First-principles data

Si-site vacancy with H added, near the interface of SiO₂ on the polar faces of 4H-SiC, 4H-SiC(0001) Si-face/SiO₂, interface no. 1, 0.7 Å on the semiconductor side by HISS (remark: one site in one model; the defect moves or rebonds away from this site; includes a wider rearrangement of the stack; the passivant doesn't stay bonded at the defect; its depth differs with its charge; not checked against measurements) -> detachment energy of hydrogen as a free atom, with the charge state staying at +2 1.91 eV, binding energy of H relative to the gas-phase atom (Fermi energy at the valence-band maximum of 4H-SiC, positive if favourable) 3.21 eV